First-principles data

DFT (r2SCAN) gives the 193Ir Mössbauer spectrum of RhIr<sub>2</sub>Pt (Pmm2) a mean isomer shift against Ir metal of 0.08 mm/s. DFT (r2SCAN) predicts that the 193Ir Mössbauer spectrum of Ce<sub>5</sub>Ir<sub>4</sub> (Pnma) has a mean isomer shift against Ir metal of 2.74 mm/s. DFT (r2SCAN) gives the 193Ir Mössbauer spectrum of Ba<sub>6</sub>Ir<sub>2</sub>In (Immm) a mean isomer shift against Ir metal of 2.02 mm/s. DFT (r2SCAN) predicts that the 193Ir Mössbauer spectrum of Ca2NiIr3Ga4 (P-4m2) has a mean isomer shift against Ir metal of 0.87 mm/s. DFT (r2SCAN) predicts that the 193Ir Mössbauer spectrum of Sr<sub>2</sub>Ir<sub>3</sub>PdSb<sub>4</sub> (P-4m2) has a mean isomer shift against Ir metal of -0.24 mm/s. DFT (r2SCAN) gives the 193Ir Mössbauer spectrum of IrSi3As2 (P1) a mean isomer shift against Ir metal of 0.03 mm/s. DFT (r2SCAN) gives the 193Ir Mössbauer spectrum of Ir<sub>6</sub>CuGa<sub>5</sub> (Cmmm) a mean isomer shift against Ir metal of -1.23 mm/s. DFT (r2SCAN) predicts that the 193Ir Mössbauer spectrum of Y<sub>2</sub>MgIr<sub>4</sub>Si<sub>3</sub> (P-4m2) has a mean isomer shift against Ir metal of 0.79 mm/s. DFT (r2SCAN) gives the 193Ir Mössbauer spectrum of Lu<sub>2</sub>Ir<sub>3</sub>Si<sub>5</sub> (Ibam) a mean isomer shift against Ir metal of 0.67 mm/s. DFT (r2SCAN) gives the 193Ir Mössbauer spectrum of MgNb<sub>4</sub>Ir<sub>5</sub> (P4/mmm) a mean isomer shift against Ir metal of 1.00 mm/s. DFT (r2SCAN) predicts that the 193Ir Mössbauer spectrum of Ir3PdSi4 (Pm) has a mean isomer shift against Ir metal of -0.23 mm/s. DFT (r2SCAN) predicts that the 193Ir Mössbauer spectrum of Ta<sub>2</sub>RhIrGe<sub>2</sub> (Pm) has a mean isomer shift against Ir metal of 1.39 mm/s. DFT (r2SCAN) gives the 193Ir Mössbauer spectrum of Ti<sub>2</sub>FeCoIr<sub>2</sub>Ga<sub>2</sub> (P-4m2) a mean isomer shift against Ir metal of 0.67 mm/s. DFT (r2SCAN) gives the 193Ir Mössbauer spectrum of Ir<sub>4</sub>ZnAl<sub>3</sub> (R-3m) a mean isomer shift against Ir metal of -0.63 mm/s. DFT (r2SCAN) gives the 193Ir Mössbauer spectrum of Mg<sub>3</sub>Ir<sub>4</sub>Ge<sub>4</sub> (Immm) a mean isomer shift against Ir metal of 0.17 mm/s. DFT (r2SCAN) predicts that the 193Ir Mössbauer spectrum of Hf2ZrFeIr2Al3 (Cm) has a mean isomer shift against Ir metal of 1.79 mm/s. DFT (r2SCAN) predicts that the 193Ir Mössbauer spectrum of Sc<sub>2</sub>Ir<sub>5</sub>Sb (Pbam) has a mean isomer shift against Ir metal of 0.08 mm/s. DFT (r2SCAN) predicts that the 193Ir Mössbauer spectrum of Y<sub>4</sub>Ir<sub>3</sub>Ag (R-3m) has a mean isomer shift against Ir metal of 1.66 mm/s. DFT (r2SCAN) predicts that the 193Ir Mössbauer spectrum of Zr<sub>2</sub>NiIr<sub>3</sub>Si<sub>4</sub> (P-4m2) has a mean isomer shift against Ir metal of 0.96 mm/s. DFT (r2SCAN) gives the 193Ir Mössbauer spectrum of NiIr<sub>2</sub>Cu (P4mm) a mean isomer shift against Ir metal of 0.26 mm/s. DFT (r2SCAN) gives the 193Ir Mössbauer spectrum of Ba<sub>2</sub>RhIr<sub>3</sub>Sn<sub>4</sub> (P-4m2) a mean isomer shift against Ir metal of 0.04 mm/s. DFT (r2SCAN) predicts that the 193Ir Mössbauer spectrum of IrInGa (P-62m) has a mean isomer shift against Ir metal of 0.12 mm/s. DFT (r2SCAN) gives the 193Ir Mössbauer spectrum of La<sub>2</sub>ScIr<sub>4</sub>Si<sub>3</sub> (P-4m2) a mean isomer shift against Ir metal of 0.79 mm/s. DFT (r2SCAN) gives the 193Ir Mössbauer spectrum of Mg<sub>2</sub>Ir<sub>3</sub>Sn (Cmmm) a mean isomer shift against Ir metal of -0.85 mm/s.